Computed values

Calculations on AlHI adsorbed on Al/Cu-terminated θ-CuAl2 (101) slab with r²SCAN+rVV10//rev-vdW-DF2 (remark: the same calculation in rev-vdW-DF2 missed its lab check) yield a formation energy (against Al(s) and HI(g)) of -1.69 eV. With HISS, we obtain for Sb on Si's site near the interface of SiO2 on Si0.75Ge0.25(001) strained to Si (1.7 Å into the amorphous SiO2 from interface 1, at a site bonded to 4 O, Fermi level at the VBM of Si0.75Ge0.25, against rhombohedral Sb and Si) (remark: one site in one model; not checked against measurements) a formation energy (charge -1) of 6.40 eV. Calculations on Ru(cyclo[C(CH2CH2)CHCHCHCH])(EtCp) adsorbed on Al/Ru-terminated RuAl(110) with r²SCAN+rVV10//rev-vdW-DF2 (remark: the same calculation in rev-vdW-DF2 missed its lab check; an adsorbate's ring lies on the surface, and has nearly left its metal; the slab's lower magnetic state isn't used) yield a formation energy (against Ru(s), CH4(g) and H2(g)) of 13.43 eV. Calculations on an O vacancy near the interface of Al2O3 on As-terminated GaAs(001) (5.9 Å into the amorphous Al2O3 from interface 1, the upper As-terminated (001) face of GaAs against Al2O3, at a site bonded to 3 Al, Fermi level at the VBM of GaAs, against O2 molecules) with DFT-r2SCAN (remark: one site in one model; includes a wider rearrangement of the stack; not converged with the cell's size; a lower structure may be missing; not checked against measurements) yield a formation energy (charge +2) of 8.23 eV. Calculations on (O2)_i in a-GaZnO (Ga:Zn = 5:1) (avg. of sites next to voids, EC − EF = 0, ref. O2(g)) with DFT-r2SCAN (remark: a learned potential made the glass; not checked against measurements, and a related check on crystals missed; without dispersion) yield a formation energy (charge 0) of 0.74 eV, a formation energy (charge -1) of -0.08 eV and a formation energy (charge -2) of -0.73 eV. With RPBE//rev-vdW-DF2, we obtain for OH* on hfac-precovered Rh(111) (1.3 hfac/nm²) (1.57 nm² cell, hfac: hexafluoroacetylacetonate) (remark: the same calculation in rev-vdW-DF2 missed its lab check on clean surfaces) a formation energy (against H2O(g) and H2(g)) of 0.42 eV. With rev-vdW-DF2, we obtain for atomic H on C2H5-precovered Ru(0001) (4.9 C2H5/nm²) (lateral cell area: 1.02 nm²) (remark: this method missed its lab check on clean surfaces; the layer has a lower arrangement that the search missed; the search may have missed a lower arrangement of the layer) a formation energy (against H2(g)) of -0.50 eV and a change in adsorption energy from the clean surface (positive if weaker) of 0.12 eV. With optB88-vdW//rev-vdW-DF2, we obtain for Hf(HCl)Cp(NH)Cl2 adsorbed on Hf/N-terminated HfN(100) (remark: the same calculation in rev-vdW-DF2 missed its lab check; an adsorbate's ring lies on the surface, and has nearly left its metal; some starts fell apart, so it may be short-lived) a formation energy (against Hf(s), CH4(g), HCl(g), NH3(g) and H2(g)) of -3.14 eV.